Calculated properties

Calculations on FeCoPdNi (Pmmm) with DFT-PBEsol yield a density of 9.868 g/cm³, a mean distance to the nearest neighbour of 2.526 Å, a lattice constant a of 3.562 Å, a lattice constant b of 3.582 Å, a lattice constant c of 3.692 Å and a mean distance from the Pd site to its 12 nearest neighbours of 2.554 Å. With DFT-PBEsol, we obtain for Cd3BiAs (Cmme) a density of 7.522 g/cm³, a mean distance to the nearest neighbour of 2.768 Å, a lattice constant a of 7.933 Å, a lattice constant b of 10.58 Å, a lattice constant c of 6.535 Å and a mean distance from the Bi site to its 6 nearest neighbours of 3.073 Å. With DFT-PBE, we obtain for LiFeCl4 (Cmmm) (remark: not the ground state) a density of 2.475 g/cm³, a mean distance to the nearest neighbour of 2.402 Å, a lattice constant a of 8.049 Å, a lattice constant b of 9.526 Å, a lattice constant c of 3.580 Å and a mean distance from the Cl site to its 3 nearest neighbours of 2.538 Å. With DFT-PBE, we obtain for ZrSiN2O (P21) a density of 3.373 g/cm³, a mean distance to the nearest neighbour of 1.756 Å, a lattice constant a of 5.937 Å, a lattice constant b of 5.114 Å, a lattice constant c of 6.009 Å and a β of the conventional cell of 118.2 °. With DFT-PBEsol, we obtain for CsNaPb2I6 (P4/mmm) a density of 4.557 g/cm³, a mean distance to the nearest neighbour of 3.364 Å, a lattice constant a of 6.236 Å, a lattice constant c of 12.48 Å and a mean distance from the Na site to its 12 nearest neighbours of 4.338 Å. Calculations on AuCuO (Cmme) (external pressure of 3 GPa) with DFT (LDA) yield a density of 10.94 g/cm³, a mean distance to the nearest neighbour of 1.871 Å and a shortest distance from O to its first shell of neighbours of 1.801 Å. With DFT-PBEsol, we obtain for Hg3Sb (Pmmm) a density of 12.30 g/cm³, a mean distance to the nearest neighbour of 3.171 Å, a lattice constant a of 3.171 Å, a lattice constant b of 5.524 Å, a lattice constant c of 5.575 Å and a mean distance from the Hg site to its 12 nearest neighbours of 3.313 Å. With DFT-PBEsol, we obtain for CuZn6O7 (R3m) a density of 5.767 g/cm³, a mean distance to the nearest neighbour of 1.960 Å, a lattice constant a of 3.211 Å, a lattice constant c of 54.94 Å and a mean distance from the Cu site to its 4 nearest neighbours of 1.954 Å. With DFT-r2SCAN, we obtain for Ba2LaSbO6 (Fm-3m) a density of 6.439 g/cm³, a mean distance to the nearest neighbour of 2.241 Å, a lattice constant a of 8.668 Å and a shortest distance from La to another atom of 2.344 Å. Calculations on La2CoNbS6 (P4/mmm) with DFT-PBEsol yield a density of 5.330 g/cm³, a mean distance to the nearest neighbour of 2.431 Å, a lattice constant a of 6.400 Å, a lattice constant c of 4.731 Å and a mean distance from the Nb site to its 6 nearest neighbours of 2.364 Å. With DFT-PBEsol, we obtain for orthorhombic perovskite KNbO3 (input structure: Amm2 (No. 38)) a density of 4.669 g/cm³, a mean distance to the nearest neighbour of 2.075 Å, a lattice constant a of 3.960 Å, a lattice constant b of 5.677 Å, a lattice constant c of 5.695 Å and a shortest distance from Nb to another atom of 1.884 Å. Measurements on it find a density of 4.617 g/cm³ (orthorhombic) and a = 4.007 Å (perovskite, on the paper's own axes). With DFT-PBEsol, we obtain for Ca5Zn2O7 (C2/m) a density of 4.221 g/cm³, a mean distance to the nearest neighbour of 2.180 Å, a lattice constant a of 10.18 Å, a lattice constant b of 4.696 Å, a lattice constant c of 7.422 Å and a β of the conventional cell of 100.6 °. Calculations on Ni3Au3Sn2 (Amm2) with DFT-PBEsol yield a density of 13.42 g/cm³, a mean distance to the nearest neighbour of 2.670 Å, a lattice constant a of 4.479 Å, a lattice constant b of 5.754 Å, a lattice constant c of 9.646 Å and a mean distance from the Au site to its 12 nearest neighbours of 2.816 Å. With DFT-r2SCAN, we obtain for zinc-blende GaBi (uniaxial [001] strain of +0.8%) a density of 7.197 g/cm³, a mean distance to the nearest neighbour of 2.754 Å, a shortest distance from Bi to its first shell of neighbours of 2.754 Å, a longest distance from Bi to its first shell of neighbours of 2.754 Å and a mean transverse strain of -0.264 %. With DFT-PBE, we obtain for LiAlF4 (R-3m) a density of 3.085 g/cm³, a mean distance to the nearest neighbour of 1.960 Å, a lattice constant a of 3.586 Å and a mean distance from the Al site to its 2 nearest neighbours of 1.766 Å. With DFT-PBE, we obtain for VO2(R) a density of 4.615 g/cm³, a mean distance to the nearest neighbour of 1.923 Å, a lattice constant a of 4.585 Å, a lattice constant c of 2.840 Å and a mean distance from the V site to its 6 nearest neighbours of 1.930 Å. Experimentally, VO2 (P42/mnm) has a density of 4.65 g/cm³ (tetragonal, theoretical density) and a = 4.53, c = 2.869 Å (VO2 (R), rutile, polycrystal). With PBE+D3(BJ), we obtain for VTiSSe3 (Pm) a density of 5.355 g/cm³, a mean distance to the nearest neighbour of 2.434 Å, a lattice constant a of 5.808 Å, a lattice constant b of 3.360 Å, a lattice constant c of 5.844 Å and a β of the conventional cell of 90.17 °. With DFT-PBE, we obtain for AgFeNiAl (F-43m) a density of 7.480 g/cm³, a mean distance to the nearest neighbour of 2.620 Å, a lattice constant a of 6.050 Å and a mean distance from the Ag site to its 8 nearest neighbours of 2.620 Å. With DFT-r2SCAN, we obtain for LuPb2SbO6 (P4/mmm) a density of 9.377 g/cm³, a mean distance to the nearest neighbour of 2.174 Å, a lattice constant a of 4.177 Å, a lattice constant c of 8.191 Å and a mean distance from the Sb site to its 2 nearest neighbours of 1.904 Å. With DFT-PBE, we obtain for MoAg (Cmmm) (biaxial ε_∥ = +2%, (100) plane) a density of 10.22 g/cm³, a mean distance to the nearest neighbour of 2.656 Å and a strain normal to the (100) plane of -3.212 %. Calculations on CoIr3 (Pmmm) with DFT-PBEsol yield a density of 19.96 g/cm³, a mean distance to the nearest neighbour of 2.603 Å, a lattice constant a of 2.677 Å, a lattice constant b of 3.723 Å, a lattice constant c of 5.305 Å and a mean distance from the Ir site to its 12 nearest neighbours of 2.659 Å. Calculations on ScTi3N4 (Pm-3m) with DFT-PBEsol yield a density of 5.226 g/cm³, a mean distance to the nearest neighbour of 2.134 Å, a lattice constant a of 4.268 Å and a mean distance from the Ti site to its 6 nearest neighbours of 2.134 Å. With DFT-PBEsol, we obtain for Mn4Ga3Al (Pmmm) a density of 7.419 g/cm³, a mean distance to the nearest neighbour of 2.597 Å, a lattice constant a of 2.682 Å, a lattice constant b of 5.355 Å, a lattice constant c of 7.106 Å and a mean distance from the Mn site to its 12 nearest neighbours of 2.625 Å. With DFT-PBEsol, we obtain for MoIrSi (F-43m) a density of 10.74 g/cm³, a mean distance to the nearest neighbour of 2.514 Å, a lattice constant a of 5.805 Å and a mean distance from the Ir site to its 8 nearest neighbours of 2.514 Å.